trigonal AlBNSb (space group P3m1, No. 156), neutral point defect V_{B}, 36-atom cell; r²SCAN; largest shift of a host atom: 0.258 Å
HfZr3O8 (space group Amm2), neutral Zr interstitial, 24-atom cell; PBE; largest shift of a host atom: 0.196 Å
tetragonal AlAs (space group I-4m2, No. 119), neutral point defect Cu_{i}, under +1.5% of biaxial strain in the (001) plane, 32-atom cell; PBE; largest shift of a host atom: 0.081 Å
stannite-type Cu2CoSnS4, neutral point defect Sn_{i}, 32-atom cell; PBEsol; largest shift of a host atom: 1.422 Å
InGa2AlSb4 (space group Pmm2), neutral Al interstitial, under -2.25% of biaxial strain in the (100) plane ({100} on the underlying tetragonal axes), 32-atom cell; PBEsol; largest shift of a host atom: 0.192 Å
zinc blende InAs (space group F-43m, No. 216), neutral point defect In_{i}, 32-atom cell; PBE; largest shift of a host atom: 0.134 Å
SrAg2Si2 (space group I4/mmm), neutral Si interstitial, 25-atom cell; r²SCAN; largest shift of a host atom: 2.160 Å
TaSiC2 (space group R3m), neutral H interstitial, 28-atom cell; r²SCAN; largest shift of a host atom: 0.270 Å
monoclinic Sn2Si4C5Ge (space group Pm, No. 6), neutral point defect V_{Si} (site 2 of 4), 24-atom cell; PBE; largest shift of a host atom: 0.411 Å
ThCr2Si2-type LaCo2P2 (space group I4/mmm), neutral La vacancy, 25-atom cell; PBEsol; largest shift of a host atom: 0.127 Å
In3AlO6 (space group R3), neutral Li interstitial, 40-atom cell; PBEsol; largest shift of a host atom: 0.331 Å
orthorhombic W3MoS8 (space group Pmm2, No. 25), neutral point defect Li_{i}, 24-atom cell; PBE+D3(BJ); largest shift of a host atom: 0.078 Å
orthorhombic NbVN2 (space group Pmm2, No. 25), neutral point defect N_{i}, 32-atom cell; PBEsol; largest shift of a host atom: 0.630 Å
orthorhombic HfZrO3S (space group Pmm2, No. 25), neutral point defect Zr_{i}, 24-atom cell; PBEsol; largest shift of a host atom: 0.551 Å
orthorhombic GeSi7 (space group Amm2, No. 38), neutral point defect Li_{i}, 32-atom cell; PBEsol; largest shift of a host atom: 0.091 Å
Sc5InAlN7 (space group Cm), neutral O interstitial, 28-atom cell; PBEsol; largest shift of a host atom: 0.503 Å
orthorhombic NbW2MoSe8 (space group Pmm2, No. 25), neutral point defect Nb_{i}, 24-atom cell; r2SCAN+rVV10 (remark: doubtful: the cells may differ in a second way, such as a distortion that only some of them made, so their differences needn't come from the stated change); largest shift of a host atom: 1.005 Å
tetragonal LaOI (space group P4/nmm, No. 129), neutral point defect Li_{i}, 24-atom cell; PBEsol; largest shift of a host atom: 0.070 Å
rhombohedral Hf3TiC4 (space group R-3m, No. 166), neutral point defect B_{i}, 32-atom cell; PBE; largest shift of a host atom: 0.463 Å
trigonal Hf4Al2CN (space group P-3m1, No. 164), neutral point defect B_{i}, 32-atom cell; PBE; largest shift of a host atom: 0.274 Å
rhombohedral Mn2ZrTiO6 (space group R3, No. 146), neutral point defect O_{i}, 40-atom cell; PBEsol; largest shift of a host atom: 1.041 Å
tetragonal Al2BP3 (space group I-4m2, No. 119), neutral point defect P_{i}, 30-atom cell; PBEsol; largest shift of a host atom: 0.964 Å
Ge3N4 (space group I-43d), neutral N interstitial, 28-atom cell; PBEsol; largest shift of a host atom: 0.479 Å
monoclinic Pt4GeSi3 (space group Pm, No. 6), neutral point defect C_{i}, 32-atom cell; PBEsol; largest shift of a host atom: 0.771 Å